DFT results

According to optB88-vdW//rev-vdW-DF2, atomic O adsorbed on Al/Ni-terminated NiAl(110) precovered with 4.3 CO per nm² (A = 0.94 nm²) (remark: the same calculation in rev-vdW-DF2 missed its lab check on clean surfaces) has an E_form using H2O gas and H2 gas as references of -1.32 eV and a change in adsorption energy relative to the clean surface (positive = weaker binding) of -0.36 eV.